| compound | space group | system | functional | remark | magnetization M [μB per atom] |
|---|---|---|---|---|---|
| AmOCl | P4/nmm | (101) surface, 6.8 Å film | HSE06 hybrid DFT | - | 2.00 |
| Pt | - | (111)-oriented film, ca. 9 Å thick, outermost platinum exchanged for nickel | HISS | doubtful: the cells may be in different spin or electronic states, so their differences needn't come from the stated change | 0.56 |
| LiHoSe2 | R-3m | - | HSE06 hybrid DFT | - | 1.00 |
| Ni₇Zn₃ | C2/m | - | HSE06 hybrid DFT | - | 0.35 |
| NaLiMnBr4 | I-4 | - | HSE06 hybrid DFT | - | 0.71 |
| TiVO4 | Pmma | - | HISS | - | 0.17 |
| Fe₆Ge₂P (10-10) | P-62m | d_slab = 10.9 Å | DFT (PBEsol) | - | 1.32 |
| Mg₄Co₃IrSn₄ | I-42m | - | DFT-LDA | - | 0.03 |
| CoNi₃Cu₄ | R3m | - | DFT (PBEsol) | - | 0.31 |
| FePt5Zn4 | P4/mmm | (101) surface, 11.1 Å film | HSE06 hybrid DFT | - | 0.39 |
| Nb₂TiVO₈ (010) | Cmmm | d_slab = 10.0 Å | DFT (PBEsol) | doubtful: the cells may differ in a second way, such as a distortion that only some of them made, so their differences needn't come from the stated change | 0.19 |
| Cr₂CuAgSbS₆ | C2 | - | r2SCAN+rVV10 | - | 0.45 |